Calculated properties

Calculations on a substitutional Zr impurity at the Hf site neighboring N in an interstitial position (Zr_Hf–Nᵢ) in monoclinic HfO₂ (defect charge +1, C1 point symmetry) with HSE06 at r2SCAN's lattice yield an average N–O bond length over 2 bonds to the defect N of 1.452 Å.